Computed values

cubic scandia, Ru on the Sc site, site 8a, first coordination shell 6 × O, average site–O distance 2.12 Å by r²SCAN → d_NN(Ru–O) at q = +4 1.88 Å, off-centre displacement of the Ru atom at charge +4 0.00 Å, d_NN(Ru–O) at q = +3 1.93 Å, off-centre displacement of the Ru atom at charge +3 0.01 Å, d_NN(Ru–O) at q = 0 2.07 Å, off-centre displacement of the Ru atom at charge 0 0.00 Å
ZB indium(III) phosphide, H interstitial defect neighboring Si on the In site, charge +1, spin 1/2, about C3v symmetry, nucleus: Si with 1 H at 1.75 Å and 3 P at 2.27 Å, part of the defect, 3.33 Å from the atom with the most spin by PBEsol on HSE06 geometries (remark: this charge is never the stable one) → site spin magnetisation (Voronoi-cell integration) 0.218 electrons
In-Ga-Zn oxide (amorphous, 1:3:2 metal atomic ratio), O atom (bonded to 1 In and 3 Zn; 2.70 Å from the defect) at an O vacancy with one H 3.6 Å away (charge -1; as H on metal; the missing O was bonded to 1 Ga and 3 Zn; the metals nearest to the vacant site are Zn at 1.2 Å, Ga at 1.6 Å, Zn at 2.4 Å, Ga at 3.0 Å and Ga at 3.5 Å) by HSE06 on r2SCAN geometries (remark: such values missed their lab check; a learned potential made the glass; metals trap two of the electrons, and in HSE06 such forms are almost never as stable as charge +1) → ¹⁷O QCC (C_Q) -1.94 MHz
antipolar orthorhombic (Pbca) Hf0.5Zr0.5O2 with Er on 6.25% of the cation sites and compensating vacancies on 1.56% of the O sites, clamped to the polar phase's (001) plane at +2% biaxial strain, in its own lowest orientation, one quasi-random Hf15Zr15Er2O63 cell by LDA (remark: not checked against measurements) → shortest axis of the pseudocubic unit cell 4.905 Å, intermediate pseudocubic lattice parameter 5.111 Å, longest cell edge in the pseudocubic setting 5.310 Å